First-principles data

DD-PBE0 on HSE06 geometries run on zinc-blende InP (F-43m), Mn on In's site, charge -1, spin 5/2, about Td symmetry, nucleus: Mn with 4 P at 2.48 Å, part of the defect and with the most spin (remark: transition-metal guests' couplings missed their lab check; the orbital term is left out, and may be large) finished: isotropic part of the manganese-55 hyperfine interaction = -66.4 MHz, axial hyperfine constant b(⁵⁵Mn) (A∥ = A_iso + 2b) = 0.00 MHz
DD-PBE0 on HSE06 geometries run on rutile germanium oxide (No. 136), point defect Mn_Ge, charge -1, spin 2, about D2h symmetry, nucleus: Mn with 6 O at 1.92 to 2.04 Å, part of the defect and with the most spin (remark: transition-metal guests' couplings missed their lab check; the orbital term is left out, and may be large) finished: isotropic part of the manganese-55 hyperfine interaction = -135 MHz, axial hyperfine constant b(⁵⁵Mn) (A∥ = A_iso + 2b) = 34.4 MHz
PBEsol on HSE06 geometries run on magnesia (MgO) (No. 225), point defect Mn_Mg, charge 0, spin 5/2, about Oh symmetry, nucleus: Mn with 6 O at 2.16 Å, part of the defect and with the most spin (remark: transition-metal guests' couplings missed their lab check; the orbital term is left out, and may be large) finished: isotropic part of the manganese-55 hyperfine interaction = -131 MHz, axial hyperfine constant b(⁵⁵Mn) (A∥ = A_iso + 2b) = 0.00 MHz